{"formula": "tetragonal GaNi5P", "sg": "P4/mmm, tetragonal", "case": "(100) in-plane biaxial strain of -0.8%", "xc": "r²SCAN+rVV10", "electronic DOS in a window of about ±0.2 eV centered on the Fermi energy [states/eV per atom]": 0.163, "ΔE vs. the undeformed cell [meV per atom]": 1.495, "mean in-plane stress (negative in compression) [GPa]": -2.738}